First-principles data

* cubic TaMo (#227), on the lattice of WMo: GGA-PBEsol density of states within about 0.2 eV of the Fermi energy 0.630 states/eV per atom, polycrystalline shear modulus in the Voigt-Reuss-Hill approximation 96.74 GPa, VRH Young's modulus 262.0 GPa, elastic constant C11 465.4 GPa, elastic constant C12 215.7 GPa, elastic constant C44 81.50 GPa
* AgCu2Al3 (P-3m1): HSE density of states within about 0.2 eV of the Fermi energy 0.272 states/eV per atom
* Hf3Pd2In3 (P-62m): r²SCAN density of states within about 0.2 eV of the Fermi energy 0.614 states/eV per atom
* PtPd2Ga (P4/mmm): LDA density of states within about 0.2 eV of the Fermi energy 0.840 states/eV per atom, avg. Fermi velocity v_F 3.430 10⁵ m/s
* cubic InMnAu2 (#225), on the lattice of MgMnAu2: TM density of states within about 0.2 eV of the Fermi energy 0.377 states/eV per atom, avg. Fermi velocity v_F 8.475 10⁵ m/s, DOS spin polarization near E_F -26.64 %, maximum atom-resolved spin moment 3.797 Bohr magnetons
* hexagonal LaZnGe (#194): optB88-vdW density of states within about 0.2 eV of the Fermi energy 0.735 states/eV per atom
* rhombohedral CoRu2Pd3 (#155): r²SCAN density of states within about 0.2 eV of the Fermi energy 1.149 states/eV per atom, DOS spin polarization near E_F -0.92 %, maximum atom-resolved spin moment 2.091 Bohr magnetons
* tetragonal ZrIr6Al (#123): r²SCAN density of states within about 0.2 eV of the Fermi energy 0.807 states/eV per atom, polycrystalline shear modulus in the Voigt-Reuss-Hill approximation 132.1 GPa, VRH Young's modulus 344.9 GPa, elastic constant C11 394.6 GPa, elastic constant C12 242.3 GPa, elastic constant C13 246.1 GPa
* orthorhombic Mg2Ni2Al (#71): r²SCAN density of states within about 0.2 eV of the Fermi energy 0.422 states/eV per atom
* cubic UPdAu4 (#216): vdW-DF-cx density of states within about 0.2 eV of the Fermi energy 3.213 states/eV per atom
* tetragonal MgSc2Ir (#123), +1% biaxial strain in the (110) plane: GGA-PBEsol density of states within about 0.2 eV of the Fermi energy 0.616 states/eV per atom, avg. Fermi velocity v_F 3.957 10⁵ m/s, ΔE vs. the undeformed cell 1.245 meV/atom, average in-plane stress (tensile positive) 1.096 GPa
* tetragonal Cd5SSe3Te (#107): GGA-PBEsol density of states within about 0.2 eV of the Fermi energy 0.215 states/eV per atom